First-principles data

r2SCAN+rVV10 predicts that a shorted capacitor of wurtzite Al0.75Sc0.25N (0001) between Hf(0001) electrodes (8 cation planes thick, ordered alloy with zigzag chains of the rarer cation, hcp Hf strained to fit the film, single domain, at the interface that the polarization points toward) (remark: not checked against measurements; an interface reacted) has an areal density of Sc(film)–Hf(electrode) contacts of 8.4 per nm², a smallest interatomic separation between film-side Sc and electrode-side Hf of 3.16 angstrom and a mean contact distance between the film's scandium and the electrode's hafnium atoms of 3.20 angstrom.